{"compound": "MgZrSc5Sn", "space_group": "Amm2", "method": "r²SCAN+rVV10", "electronic density of states near the Fermi level (within about 0.2 eV) [states/eV per atom]": 1.529}
{"compound": "ZrV2C2", "space_group": "Immm", "method": "r²SCAN", "electronic density of states near the Fermi level (within about 0.2 eV) [states/eV per atom]": 0.365}